1. Li2Sn3O7 [No. 62]: r2SCAN+rVV10 magnetic moment 0.0 μB/atom
2. Co7MnAu8O16 [No. 12]: r2SCAN+U density 10.70 g/cm³, energy above competing phases 18 meV/atom, states at Fermi level 0.02 per eV per atom
3. CuScTi9O20 [C2/m]: r²SCAN shear modulus 45 GPa, Young's modulus 125 GPa
4. Co20TaSe42 [P-3], (10-10) surface, no spin: r2SCAN+rVV10 surface energy 0.9 J/m2
5. NbW2O8 [No. 19]: r2SCAN+U volume 14 Å³/atom
6. Ca6HfO8 [No. 225]: HSE06 calculated band gap 5.8 eV
7. Ga5O6N [C2/m]: r2SCAN+rVV10 density 5.91 g/cm³, cohesive energy 4.96 eV/atom
8. Rh4In12H [No. 65], spin-paired calculation: r2SCAN+rVV10 volume 21 Å³/atom
9. NiWO4 [P2/c], face: (1 0 0): r2SCAN+U overpotential of oxygen evolution 0.96 V, free energy of the step from OH to O 2.19 eV, free energy of adsorbed OH 1.40 eV
10. MoTe [No. 176]: r²SCAN volume 29 Å³/atom
11. Ga(OH)2F [P-1]: r²SCAN electron effective mass 0.42 m_e
12. Ca15PoS14 [Immm]: r²SCAN formation energy -2.4 eV/atom
13. Mn4Al4Ge [P4/nmm]: r²SCAN shear modulus 80 GPa, Young's modulus 188 GPa
14. Ti5GeC2N2 [No. 166]: r²SCAN magnetic moment 0.0 μB/atom
15. Mg15Hf15VRuB64 [No. 191]: r²SCAN volume 10 Å³/atom
16. (001)-oriented monoclinic Ta6S surface: r²SCAN work function 4.1 eV
17. Hf3Ni3Pt9In [P-6m2]: r²SCAN formation energy -0.9 eV/atom
18. (0001)-oriented Mg6Zr2C surface [No. 164]: RPBE (remark: on (0001), next to Mg) energy of N2's fragments side by side in RPBE -1.94 eV
19. Mo4N5 [No. 12]: r²SCAN volume 10 Å³/atom
20. WRu6Si [No. 187]: r2SCAN, from the Fermi surface mean plasma frequency 3.32 eV
21. ZnInSnN3 [No. 21]: r2SCAN+rVV10 density 6.71 g/cm³, energy above competing phases 19 meV/atom, cohesive energy 3.81 eV/atom
22. ZnGa2SnN4 [No. 7]: HSE06 calculated band gap 2.1 eV
23. W3PtC2 [P-6m2], (0001) surface: r²SCAN surface energy 2.7 J/m2
24. (100)-oriented Ba4La2Cu5TaO14 surface [No. 127]: r²SCAN ionization potential 4.9 eV